HSE run on N-decorated O vacancy near the interface of amorphous Al2O3 on amorphous InGaZnO4, 6.6 Å deep in a-InGaZnO4, measured from interface 2 (remark: one site in one model; this method missed its lab check) finished: isotropic hyperfine coupling constant A_iso of the 14N nucleus with the most spin density, charge state 0 = 18.1 MHz
HSE run on Ga vacancy near the interface of a SiO2 layer on a GaN(1-100) substrate, in GaN, 3.4 Å from interface 2, bonded to 4 N atoms (remark: one site in one model; this method missed its lab check) finished: isotropic hyperfine coupling constant A_iso of the 14N nucleus with the most spin density, charge state 0 = 12.7 MHz
HSE run on V_Ga near the interface of pseudomorphic Al0.25Ga0.75N on GaN(0001), 3.5 Å deep in Al0.25Ga0.75N, from interface 2 (N-polar (000-1) GaN against Al0.25Ga0.75N), 4-fold N coordinated (remark: one site in one model; the defect moves or rebonds away from this site; this method missed its lab check) finished: isotropic hyperfine coupling constant A_iso of the 14N nucleus with the most spin density, charge state +2 = 54.6 MHz
HSE run on near-interface V_O–N defect in the o-Hf0.5Zr0.5O2(100)/a-Al2O3 stack, 0.7 Å deep in a-Al2O3, measured from interface 1 (remark: one site in one model; the passivant doesn't stay bonded at the defect; this method missed its lab check) finished: isotropic hyperfine coupling constant A_iso of the 14N nucleus with the most spin density, charge state +4 = 45.6 MHz
HSE run on O vacancy with 2 N in place of 2 O beside it near the interface of orthorhombic Hf0.5Zr0.5O2(100) on amorphous SiO2, orthorhombic Hf0.5Zr0.5O2 side, distance to interface 1 = 0.3 Å (remark: one site in one model; this method missed its lab check) finished: isotropic hyperfine coupling constant A_iso of the 14N nucleus with the most spin density, charge state +4 = 49.9 MHz
HSE run on Al vacancy near the interface of SiO2 on the polar faces of Al0.25Ga0.75N, interface 1 (SiO2 against metal-polar (0001) Al0.25Ga0.75N), 5.9 Å into Al0.25Ga0.75N, bonded to 4 N (remark: one site in one model; the defect moves or rebonds away from this site; this method missed its lab check) finished: isotropic hyperfine coupling constant A_iso of the 14N nucleus with the most spin density, charge state +2 = 51.9 MHz
HSE run on near-interface Ga vacancy, Si3N4 on the polar faces of Al0.25Ga0.75N, interface 1 (Si3N4 against metal-polar (0001) Al0.25Ga0.75N), 5.8 Å into Al0.25Ga0.75N, bonded to 4 N (remark: one site in one model; this method missed its lab check) finished: isotropic hyperfine coupling constant A_iso of the 14N nucleus with the most spin density, charge state -1 = 18.3 MHz
HSE run on an O vacancy with added N near the interface of monoclinic HfO2(001) on amorphous SiO2, 5.9 Å into the monoclinic HfO2 from interface 1 (remark: one site in one model; this method missed its lab check) finished: isotropic hyperfine coupling constant A_iso of the 14N nucleus with the most spin density, charge state +3 = 22.8 MHz
HSE run on N-decorated V_O near the interface of SiO2 on the polar faces of 4H-polytype SiC, d = 0.9 Å into a-SiO2 from interface 1, 4H-SiC(0001) Si face / a-SiO2 (remark: one site in one model; this method missed its lab check) finished: isotropic hyperfine coupling constant A_iso of the 14N nucleus with the most spin density, charge state 0 = 23.7 MHz
HSE run on an O vacancy with added N near the interface of amorphous HfO2 on amorphous InGaZn4O7, 2.7 Å into the amorphous InGaZn4O7 from interface 1 (remark: one site in one model; the defect moves or rebonds away from this site; its depth differs with its charge; this method missed its lab check) finished: isotropic hyperfine coupling constant A_iso of the 14N nucleus with the most spin density, charge state +4 = 53.8 MHz
HSE run on N-decorated O vacancy near the interface of amorphous HfO2 on amorphous In2O3, 2.0 Å deep in a-HfO2, measured from interface 1 (remark: one site in one model; the defect moves or rebonds away from this site; this method missed its lab check) finished: isotropic hyperfine coupling constant A_iso of the 14N nucleus with the most spin density, charge state +4 = 44.7 MHz
HSE run on interstitial O atom near the interface of Al2O3 with Al0.25Ga0.75N(0001), 5.9 Å into the Al0.25Ga0.75N from interface 1, the Ga face, (0001), of Al0.25Ga0.75N against Al2O3, bonded to 1 Al + 3 Ga at charge +2, bonded to 1 Al + 2 Ga at charge -2 (remark: one site in one model; this method missed its lab check) finished: isotropic hyperfine coupling constant A_iso of the 14N nucleus with the most spin density, charge state -1 = 33.0 MHz
HSE run on N_O point defect close to the interface of amorphous HfO2 on amorphous In3GaZn2O8, mixed Hf/In/Zn coordination (2/1/1), 0.5 Å inside a-HfO2 from interface 1 (remark: one site in one model; this method missed its lab check) finished: isotropic hyperfine coupling constant A_iso of the 14N nucleus with the most spin density, charge state +4 = 40.2 MHz
HSE run on N-decorated O vacancy near the interface of amorphous SiO2 on amorphous InGaZnO4, 3.1 Å deep in a-InGaZnO4, measured from interface 2 (remark: one site in one model; this method missed its lab check) finished: isotropic hyperfine coupling constant A_iso of the 14N nucleus with the most spin density, charge state +3 = 24.3 MHz
HSE run on N on O's site near the interface of amorphous HfO2 on amorphous InGa3Zn2O8, 1.5 Å into the amorphous InGa3Zn2O8 from interface 1, at a site bonded to 2 Ga + 1 Hf (remark: one site in one model; this method missed its lab check) finished: isotropic hyperfine coupling constant A_iso of the 14N nucleus with the most spin density, charge state +3 = 14.6 MHz